Calculated properties

gas-phase insertion WH2Cp2 + SiF2 → WH(SiHF2)Cp2 by ωB97X-D3(BJ) -> internuclear distance R(W-H) of the ruptured bond in the reaction product 3.41 Å, product Mayer bond order for the broken tungsten–hydrogen bond 0.00, length of the newly formed W–Si bond in the product 2.45 Å, MBO of the newly formed W–Si bond in the product 0.99, length of the newly formed Si–H bond in the product 1.49 Å, MBO of the newly formed Si–H bond in the product 0.92